Calculated properties

MACE-MPA-0 (machine-learned potential) gives PdFe3 (space group C2/m, no. 12) (remark: not the ground state) a highest zone-center phonon frequency of the computed cell of 230.9 cm-1. PBE gives a free-standing 2D crystal of PbO (lattice parameters set to SnO values) a highest zone-center phonon frequency of the computed cell of 499.4 cm-1. PBEsol gives CsMgF3 (space group Pm-3m, no. 221) a highest zone-center phonon frequency of the computed cell of 390.2 cm-1. MACE-MPA-0 (machine-learned potential) predicts that MoGe (space group P213, no. 198) has a highest zone-center phonon frequency of the computed cell of 256.8 cm-1.